Computed values

Ge(100)-(2×1) whose dimer atoms each bear one Cl, after 6.3 O per nm² have adsorbed, 1.28 nm² cell | HSE06//r2SCAN+rVV10 (remark: a rebuilt layer, which a real surface needn't reach; r2SCAN+rVV10 missed its lab check on level shifts) | VBM of the upper half of the slab vs. vacuum: -6.68 eV | lowest empty level of the top half of the slab, measured from vacuum: -4.80 eV
clean GaN(10-10) surface after uptake of 8.1 H atoms/nm², 0.99 nm² cell | HSE06//r2SCAN+rVV10 | VBM of the upper half of the slab vs. vacuum: -6.61 eV | lowest empty level of the top half of the slab, measured from vacuum: -2.33 eV